{"compound": "HfPt2ScSr", "space_group": "I-4m2", "method": "DFT-r2SCAN", "electronic density of states N(EF) with SO coupling [per eV per atom]": 0.91}
{"compound": "chlorspodiosite (Ca2ClO4P)", "method": "DFT-r2SCAN", "mean Ca Bader volume [Å³]": 12.1, "mean P Bader volume [Å³]": 2.7, "mean O Bader volume [Å³]": 15.1, "mean Cl Bader volume [Å³]": 29.0}
{"compound": "Cr3S4-type FeS4Ti2", "method": "DFT-r2SCAN", "average partial charge on iron by Bader partitioning [e]": 1.02, "average partial charge on titanium by Bader partitioning [e]": 1.72, "average partial charge on sulfur by Bader partitioning [e]": -1.11}
{"compound": "AlCaFGe", "space_group": "P4/nmm", "method": "DFT-HSE06", "calculated minimum direct band gap [eV]": 0.31, "bandgap calculated with spin–orbit coupling (SOC) [eV]": 0.24, "calculated min. direct gap (incl. SOC) [eV]": 0.24}
{"compound": "C10H17NO", "space_group": "P-1", "method": "r2SCAN+rVV10", "conduction-band density-of-states effective mass [m_0]": 12, "conduction band effective density of states Nc at 300 K [cm⁻³]": 1e+21, "energy difference between the first and second conduction bands [eV]": 0.02, "hole effective mass [m_0]": 5.6, "hole DOS effective mass [m_0]": 8.7, "300 K effective density of valence-band states NV [cm⁻³]": 6.5e+20}
{"compound": "AgAu2Cs6I3", "space_group": "C2/m", "method": "r2SCAN+rVV10", "mean Cs Bader volume [Å³]": 42.2, "mean Ag Bader volume [Å³]": 55.8, "mean Au Bader volume [Å³]": 53.2, "mean I Bader volume [Å³]": 63.3}
{"compound": "B2K3O6Yb", "space_group": "Pnnm", "method": "DFT-r2SCAN", "effective mass of holes in the b direction [m_0]": 3.1, "hole eff. mass (c direction) [m_0]": 4.4, "hole effective mass along [100] [m_0]": 19}
{"compound": "Al2Rh5SnY2", "space_group": "P4/mbm", "method": "DFT-r2SCAN", "real part of the dielectric function at 633 nm": -2.3, "imaginary part of the dielectric constant at a wavelength of 633 nm": 20}
{"compound": "Li2NbO6Ta", "space_group": "R3", "method": "DFT-r2SCAN", "hole effective mass in the ab plane [m_0]": 2.9, "hole eff. mass (c direction) [m_0]": 3.9}
{"compound": "SrIrAl4", "space_group": "Cmcm", "method": "DFT-r2SCAN", "spectral extent of optical hyperbolicity [eV]": 0.00, "average interband ε₂ between 800 and 2500 nm": 45}
{"compound": "AgBr6Cs2Pu", "space_group": "P-3m1", "method": "r2SCAN+rVV10 shifted to the HSE06 gap", "refractive index extrapolated to infinite wavelength": 1.78, "electronic part of the relative permittivity (εel)": 3.19, "refractive index at a wavelength of 589 nm": 1.81, "long-wavelength Δn": 0.021, "birefringence at 589 nm": 0.024, "reciprocal dispersive power": 37}
{"compound": "Li3MnRuO6", "space_group": "C2", "method": "DFT-HSE06", "calculated energy band gap [eV]": 2.59}
{"compound": "O9Pu2Rb3Sr", "space_group": "Cm", "method": "DFT-HSE06", "calculated energy band gap [eV]": 2.42}
{"compound": "C8H13I2NO", "space_group": "P2_1", "method": "r2SCAN+rVV10", "volume per atom [Å³ per atom]": 11.6}
{"compound": "lead thiosilicate (Pb2SiS4)", "space_group": "P2_1/c", "method": "DFT-r2SCAN", "nearest-neighbour Si–S distance [Å]": 2.11, "nearest-neighbour Pb–S distance [Å]": 2.76}
{"compound": "Au2Mg2Sr", "space_group": "I4/mmm", "method": "DFT-r2SCAN", "color coordinate L*": 89, "CIE a*": -3, "b* (CIELAB color)": 2, "CIELAB chroma C*": 4}